{"compound": "fluorine at the coincidence-lattice interface of rhodium (111) with the titanium-terminated (111) face of TiN", "system": "solute coverage 1 atom per 1.00 nm², 16:13 coincidence cell, 13.9° rotation, TiN strained -0.4% and -0.4%", "method": "RPBE", "remark": "not checked against measurements; an idealized interface, with no sites tried inside the TiN", "segregation energy at the preferred site with respect to the substitutional position in bulk Rh (negative = exothermic) [eV]": -2.03}
{"compound": "Si at the Σ5 (310)[001] symmetric tilt grain boundary in fcc Rh", "system": "substituting for Rh 2.3 Å from the boundary plane, one solute atom per 0.91 nm²", "method": "DFT-r2SCAN", "remark": "this method missed its lab check", "E_seg relative to a substitutional site in bulk Rh (negative if bound) [eV]": -0.11}
{"compound": "P at the Rh/β-Si3N4 coincidence phase boundary, (111) plane of Rh against (0001) plane of β-Si3N4", "system": "solute coverage 1 atom per 1.56 nm², 25:3 coincidence cell, 30° rotation, Si3N4 strained 2% and 2%", "method": "RPBE", "remark": "not checked against measurements; an idealized interface, with no sites tried inside the Si3N4", "segregation energy at the preferred site with respect to the substitutional position in bulk Rh (negative = exothermic) [eV]": -1.75}
{"compound": "Ti at the Rh/α-Al2O3 coincidence phase boundary, (111) plane of Rh against the Al-terminated (0001) plane of α-Al2O3", "system": "solute coverage 1 atom per 0.75 nm², 3:1 coincidence cell, 30° rotation, Al2O3 strained -2.2% and -2.2%", "method": "DFT-PBEsol", "remark": "not checked against measurements; an idealized interface, with no sites tried inside the Al2O3; the cell's two interfaces act on each other across the thin layer", "segregation energy at the preferred site with respect to the substitutional position in bulk Rh (negative = exothermic) [eV]": -0.39}